Simulation summary

PdRaO$_3$ [P6$_3$mc], neutral palladium-site vacancy ($\mathrm{V_{Pd}}$), simulation box of 30 atoms; r²SCAN; average outward displacement of the defect's nearest neighbors: 0.272 angstrom; largest displacement magnitude among host-lattice atoms: 0.354 angstrom
wolframite-type VFeO$_4$, (001) facet, 7.1 Å thick layer; PBEsol+U (remark: not the ground state); electron affinity χ: 5.07 eV
V$_2$Ta$_2$CN$_3$ [P3m1], neutral carbon on the nitrogen site ($\mathrm{C_{N}}$) (site 1 of 3), simulation box of 32 atoms; r²SCAN; density of states N(E) averaged over approximately E$_F$ ± 0.4 eV: 0.644 states/eV per atom
CoTeO$_3$ [Pnma]; r2SCAN+rVV10 (remark: not the ground state); E$_f$: -1.15 eV atom⁻¹